First-principles data

CrSe2 [Fd-3m] | DFT-LDA (remark: doubtful: it includes the strain energy of another functional's geometry) | formation energy: -0.33 eV per atom
AlB7P8 [Imm2] | PBE+D3(BJ) | mean electron effective mass: 0.36 electron masses
RbOH [#63], +2% (001) biaxial strain, out-of-plane dimension fixed | DFT (PBE) | lowest optical phonon at the zone centre (negative if imaginary): -72.86 cm⁻¹
PbRuAs2 [R3m], at 4 GPa | DFT (PBE) | density of states within about 0.2 eV of the Fermi level: 0.744 states/eV per atom | mean Fermi velocity: 4.068 10⁵ m/s
ordered Sc0.75In0.25N [#12], ordered, space group C2/m, 46% unlike pairs | DFT (PBEsol) | formation energy: -1.49 eV per atom
CrCu4NaF12 [#65] | PBE+U | net magnetic moment: 0.39 μB per atom
AgNiAl3 [R3m] | r2SCAN meta-GGA | density of states within about 0.2 eV of the Fermi level: 0.464 states/eV per atom
WZ AlAs, [11-20] axis strained uniaxially by -3.6% | DFT (PBEsol) | lattice constant a: 4.009 Å | lattice constant c: 6.625 Å | density: 3.764 g/cm³ | mean distance to the nearest neighbour: 2.433 Å | shortest distance from As to its first shell of neighbours: 2.433 Å | longest distance from As to its first shell of neighbours: 2.462 Å [measured: unstrained AlAs (zincblende, F-43m): density 3.74 g/cm³ (300 K)]